First-principles data

compound, case, theory, remark, result
"hydroxylated monoclinic HfO2(001), with 7.6 bridging OH per nm²", "F atom (in F5Mo; bonded to Mo; accepting an H bond from O; one of 4 alike) of reacted MoF6 (split into F5MoO (with O from the slab, on Hf) and F (on Hf)), coverage 0.95 per nm²", r2SCAN ΔSCF on r2SCAN+rVV10 geometries, "its lab check passed, but had no case like this; other products may be lower", "F 1s binding energy (referenced to the vacuum level of the adsorbate-free surface, calibrated to one measured line) 690.67 eV"
pristine GaN (10-10) facet, "F atom (in C5HF6O2; bonded to C, and to Ga of the surface) of reacted hexafluoroacetylacetone (enol) (split into C5HF6O2 (on Ga and N) and H (on N)), coverage 1.01 per nm²", r2SCAN ΔSCF on r2SCAN+rVV10 geometries, "its lab check passed, but had no case like this; other products may be lower", "F 1s binding energy (referenced to the vacuum level of the adsorbate-free surface, calibrated to one measured line) 692.58 eV"
clean Ge(100)-p(2×2) surface with asymmetric dimers, "F atom (bonded to Ge of the surface; one of 2 alike) of the adsorbed product of the step WF5* → WF4* + F* (earlier: WF6 dissociates at its bond to F), coverage 0.78 per nm²", PBEsol ΔSCF on r2SCAN+rVV10 geometries, "its lab check passed, but had no case like this; the product may have lower forms; less sure, as electrons probably drifted into a level that the hole pulls down", "F 1s binding energy (referenced to the vacuum level of the adsorbate-free surface, calibrated to one measured line) 688.55 eV"
"Si(111), with one CH3 on each top Si atom", "F atom (in CF2; bonded to C; one of 2 alike) of reacted CF2 (turned into C2H3F2 (with CH3 from the slab, on Si)), coverage 0.87 per nm²", PBEsol ΔSCF on r2SCAN+rVV10 geometries, other products may be lower, "F 1s binding energy (referenced to the vacuum level of the adsorbate-free surface, calibrated to one measured line) 690.52 eV"
amorphous SiO2 surface with F at an areal density of 4.1 atoms/nm², "surface F atom (bonded to Si, and to Al of the adsorbate; 0.5 Å below the adsorbate-free surface's top heavy atom) beside intact adsorbed AlMe2Cl, coverage 0.69 per nm²", PBEsol ΔSCF on r2SCAN+rVV10 geometries, "its lab check passed, but had no case like this; one small patch, and a learned potential made the glass; the surface is metastable, as it has a lower form; at best metastable, as a reacted form is lower", "F 1s binding energy (referenced to the vacuum level of the adsorbate-free surface, calibrated to one measured line) 694.22 eV"
clean Cu(111) surface, "F atom (in F5Mo; bonded to Mo) of the adsorbed product of the step MoF6 → MoF5* + F*, coverage 1.14 per nm²", PBEsol ΔSCF on r2SCAN+rVV10 geometries, "its lab check passed, but had no case like this; may be in another magnetic state; the product may have lower forms", BE(F 1s) relative to the Fermi edge with single-line experimental calibration 683.50 eV
clean Rh(111) surface, "F atom (bonded to 3 Rh of the surface) of the adsorbed product of the step WF6 → WF5* + F*, coverage 1.01 per nm²", RPBE ΔSCF on r2SCAN+rVV10 geometries, "its lab check passed, but had no case like this; the product may have lower forms", BE(F 1s) relative to the Fermi edge with single-line experimental calibration 682.65 eV
bare β-Si3N4(0001), "F atom (in F4Mo; bonded to Mo; F-Mo 1.82 Å) of reacted MoF6 (split into F3Mo (on N) and 3 × F (on Si)), coverage 0.67 per nm²", r2SCAN ΔSCF on r2SCAN+rVV10 geometries, "its lab check passed, but had no case like this; the surface is metastable, as it has a lower form; other products may be lower; less sure, as electrons probably drifted into a level that the hole pulls down", "F 1s binding energy (referenced to the vacuum level of the adsorbate-free surface, calibrated to one measured line) 691.86 eV"
clean anatase TiO2(101) surface, "F atom (bonded to Ti of the surface; F-surface Ti 1.77 Å) of reacted XeF2 (split into Xe (with no bond to the surface) and 2 × F (on Ti)), coverage 0.86 per nm²", r2SCAN ΔSCF on r2SCAN+rVV10 geometries, "its lab check passed, but had no case like this; other products may be lower", "F 1s binding energy (referenced to the vacuum level of the adsorbate-free surface, calibrated to one measured line) 689.29 eV"
fluorinated (0001) surface of α-Al2O3 with a bridging F density of 15.3 nm⁻², "surface F atom (bonded to C of the adsorbate; 1.7 Å above the adsorbate-free surface's top heavy atom) beside reacted CH2 (turned into CH2F (with F from the slab, on Al)), coverage 0.73 per nm²", HSE06 ΔSCF on r2SCAN+rVV10 geometries, "its lab check passed, but had no case like this; other products may be lower", "F 1s binding energy (referenced to the vacuum level of the adsorbate-free surface, calibrated to one measured line) 691.60 eV"
"clean NiSi(010) (Pnma setting, b the shortest axis)", "F atom (bonded to Ta; F-Ta 1.84 Å) of intact adsorbed TaF5, coverage 0.89 per nm²", PBEsol ΔSCF on r2SCAN+rVV10 geometries, "its lab check passed, but had no case like this; the thin slab distorts; the surface is metastable, as it has a lower form; partly dissociated, with a bond stretched by over 18%; at best metastable, as a reacted form is lower", BE(F 1s) relative to the Fermi edge with single-line experimental calibration 685.67 eV
Si(110) with an overlayer of SiO2, added F atom (bonded to 1 Si at 1.57 Å; 4.8 Å into the amorphous SiO2 from the interface) at a Si dangling bond (backed by three O) with added F (charge 0; 4.6 Å into the amorphous SiO2 from the interface) in a stack, PBEsol ΔSCF on HSE06 geometries, atoms' shifts narrowly missed their lab check; one small model of the interface, Si-VBM-referenced F 1s binding energy Eb with single-line calibration to experiment 686.53 eV
orthorhombic Hf0.5Zr0.5O2(100) on amorphous SiO2, added F atom (bonded to 1 Zr at 2.07 Å and 1 Hf at 2.08 Å with an angle of 116°; 0.2 Å into the orthorhombic Hf0.5Zr0.5O2 from the interface) at an O vacancy with added 2 F (charge +1; spin moment 1 μB; at the interface) in a stack, r2SCAN ΔSCF on HSE06 geometries, atoms' shifts narrowly missed their lab check; one small model of the interface; the alloy is an ordered stand-in; the mean of any spin-split line, "core-level F 1s binding energy (from the valence band maximum of orthorhombic Hf0.5Zr0.5O2, calibrated to one measured line) 683.30 eV"
partially F-terminated AlN(0001) (three F to every four top Al atoms), "surface F atom (bonded to Al; accepting an H bond from O; level with the adsorbate-free surface's top heavy atom) beside intact adsorbed acetic acid, coverage 1.00 per nm²", r2SCAN ΔSCF on r2SCAN+rVV10 geometries, "its lab check passed, but had no case like this; the slab has an unscreened polarization field; the slab's own field lowers the top's lines by roughly 0.55 eV against the substrate's; a bond of the surface opens", "F 1s binding energy (referenced to the vacuum level of the adsorbate-free surface, calibrated to one measured line) 691.62 eV"
pristine MgO (100) facet, "F atom (bonded to Cl, and to Mg of the surface; one of 2 alike) of intact adsorbed ClF3, coverage 0.71 per nm²", HSE06 ΔSCF on r2SCAN+rVV10 geometries, "its lab check passed, but had no case like this; at best metastable, as a reacted form is lower; less sure, as electrons probably drifted into a level that the hole pulls down", "F 1s binding energy (referenced to the vacuum level of the adsorbate-free surface, calibrated to one measured line) 689.05 eV"
amorphous Al2O3 on amorphous In3GaZn2O8, added F atom (bonded to 1 Ga at 1.90 Å and 1 In at 2.24 Å with an angle of 111°; 1.2 Å into the amorphous In3GaZn2O8 from the interface) at an O vacancy with added F (charge +1; 1.2 Å into the amorphous In3GaZn2O8 from the interface) in a stack, PBEsol ΔSCF on HSE06 geometries, atoms' shifts narrowly missed their lab check; one small model of the interface, "F 1s core-electron binding energy (CEBE) relative to Ev of amorphous In3GaZn2O8, after one-point calibration to experiment 683.95 eV"
clean (010) surface of β-Ga2O3, "F atom (in F3Si; bonded to Si, and to Ga of the surface) of reacted SiF4 (split into F3Si (on Ga and O) and F (on Ga)), coverage 0.73 per nm²", HSE06 ΔSCF on r2SCAN+rVV10 geometries, "its lab check passed, but had no case like this; the surface is metastable, as it has a lower form; other products may be lower", "F 1s binding energy (referenced to the vacuum level of the adsorbate-free surface, calibrated to one measured line) 693.86 eV"
(2×2)-O_hcp/Ru(0001) at θ_O = 0.25, "F atom (in F5W; bonded to W, and to Ru of the surface; one of 2 alike) of the adsorbed product of the step WF6 → WF5* + F*, coverage 0.99 per nm²", r2SCAN ΔSCF on r2SCAN+rVV10 geometries, "its lab check passed, but had no case like this; the product may have lower forms", BE(F 1s) relative to the Fermi edge with single-line experimental calibration 684.68 eV
clean m-ZrO2(-111), "F atom (in F4W; bonded to W, and to Zr of the surface; F-W 1.99 Å, F-surface Zr 2.26 Å) of the adsorbed product of the step WF5* → WF4* + F* (earlier: WF6 dissociates at its bond to F), coverage 0.75 per nm²", HSE06 ΔSCF on r2SCAN+rVV10 geometries, "its lab check passed, but had no case like this; the product may have lower forms", "F 1s binding energy (referenced to the vacuum level of the adsorbate-free surface, calibrated to one measured line) 690.75 eV"
"TiN(111), with a full layer of NH in the places of the next N", "F atom (in ClF, which has no bond to the surface; bonded to Cl) of reacted ClF3 (split into ClF2 (on Ti) and F (on Ti)), coverage 1.08 per nm²", RPBE ΔSCF on r2SCAN+rVV10 geometries, "its lab check passed, but had no case like this; an idealized termination; other products may be lower; a charge-transfer final state, so the main line may lie higher", BE(F 1s) relative to the Fermi edge with single-line experimental calibration 683.86 eV
"La2O3(0001) (hexagonal, hydroxylated, 10.0 OH/nm²)", "F atom (in F5W; bonded to W; F-W 1.87 Å) of the adsorbed product of the step O-H* + WF6 → O-WF5* + HF, coverage 0.83 per nm²", HSE06 ΔSCF on r2SCAN+rVV10 geometries, "its lab check passed, but had no case like this; one of several forms of this termination; the surface is metastable, as it has a lower form; the product may have lower forms; a little less sure, as it converged slowly", "F 1s binding energy (referenced to the vacuum level of the adsorbate-free surface, calibrated to one measured line) 688.39 eV"
clean Pd(111) surface, "F atom (bonded to 3 Pd of the surface; one of 2 alike) of reacted XeF2 (split into Xe (on Pd) and 2 × F (on Pd)), coverage 0.95 per nm²", RPBE ΔSCF on r2SCAN+rVV10 geometries, "its lab check passed, but had no case like this; other products may be lower", BE(F 1s) relative to the Fermi edge with single-line experimental calibration 682.08 eV
Cl-terminated Si0.5Ge0.5(100)-(2×1) (one Cl per dimer atom), "F atom (bonded to Si of the surface; F-surface Si 1.63 Å) of reacted F2 (split into 2 × F (on Si)), coverage 0.82 per nm²", HSE06 ΔSCF on r2SCAN+rVV10 geometries, one random arrangement of the alloy; other products may be lower, "F 1s binding energy (referenced to the vacuum level of the adsorbate-free surface, calibrated to one measured line) 691.47 eV"
monoclinic HfO2(001) between Ti3AlC(001) electrodes, added F atom (bonded to 2 Hf at 2.08 Å with an angle of 142°; 2.7 Å into the monoclinic HfO2(001) from the electrode's outer plane) at F on O's site (2.7 Å into the monoclinic HfO2(001) from the electrode's outer plane) in a stack, r2SCAN ΔSCF, atoms' shifts narrowly missed their lab check; one small model of the interface; atoms move off their sites; the stack's own moments are left out; the oxide's binding energies are probably too high, "F 1s CEBE (zero at EF, scale calibrated to one measured line) 686.06 eV"
Si(001) with an overlayer of Si4O5N2, added F atom (bonded to 1 Si at 1.58 Å; 3.9 Å into the amorphous Si4O5N2 from the interface) at an O vacancy with added F (charge 0; spin moment 1 μB; 2.1 Å into the amorphous Si4O5N2 from the interface) in a stack, r2SCAN ΔSCF on HSE06 geometries, atoms' shifts narrowly missed their lab check; one small model of the interface; the mean of any spin-split line, Si-VBM-referenced F 1s binding energy Eb with single-line calibration to experiment 686.30 eV